Computed values

1. As4Se5 (P21/m), at 1.5 GPa: rVV10 lowest optical phonon at the zone centre (negative if imaginary) 17.01 cm⁻¹
2. white phosphorus (P-1, no. 2), at 1 GPa: rVV10 lowest optical phonon at the zone centre (negative if imaginary) 24.13 cm⁻¹